With MACE-MPA-0 (machine-learned potential), we obtain for Hf on the Ti site (HfTi) (next to 3 C) in Ti5Al2C2N (R-3m) (1 in 20) a substitution energy of 0.38 eV. With HSE, we obtain for the (110) surface of BaCaZnAs2 (Cmc21) (4.2 Å film) an electron affinity of 1.82 eV. With r²SCAN, we obtain for InGeGaTe3 (P3m1) a density of states within about 0.4 eV of the Fermi level of 0.366 states/eV per atom. Calculations on the (001) WV2O6 surface (P4_2/mnm) (17.2 Å film) with HSE (remark: doubtful: the cells may differ in a second way, such as a distortion that only some of them made, so their differences needn't come from the stated change) yield a magnetic moment of 0.33 μB/atom. With GGA-PBEsol, we obtain for ZrTi2Ni4Ge4 (Imm2) a formation energy of -0.68 eV/atom. With GAM, we obtain for P on the Se site (PSe) (site 1 of 4) in YSeF (P2_1/m) (6.25% P) a theoretical widest gap near the Fermi level of 1.486 eV and a theoretical gap between filled and empty levels of 0.274 eV. With r²SCAN, we obtain for Zn on the Al site (ZnAl) (site 1 of 5) in Ti3Ru8Al5 (I4mm) (1 in 10) a density of states within about 0.4 eV of the Fermi level of 0.674 states/eV per atom. Calculations on Ga substituting for Al in HfRhPtAl (I-4m2) (1 in 8) with AM05 (remark: doubtful: it includes the strain energy of another functional's geometry) yield a substitution energy of 0.34 eV. With GGA-PBEsol, we obtain for a neutral Ni vacancy in RbNiBr3 (P63/mmc) (30-atom cell) (remark: not the ground state) a theoretical widest gap near the Fermi level of 0.269 eV and a theoretical gap between filled and empty levels of 0.000 eV. Calculations on Mo4Ni3 (P6/mmm) with r²SCAN yield a formation energy of 0.05 eV/atom. With rMS-RPBEl, we obtain for the (110) LaYInGa surface (F-43m) (10.5 Å film) a density of states within about 0.2 eV of the Fermi level of 0.719 states/eV per atom. With r²SCAN+rVV10, we obtain for SrCa2Zn3 (P4/mmm) a theoretical band gap of 0.00 eV.